DFT results

* Y2NiZn in P21/m, +1.6% uniaxial strain along [001]: mBEEF D(E) averaged from about 0.2 eV below to about 0.2 eV above EF 0.880 states/eV per atom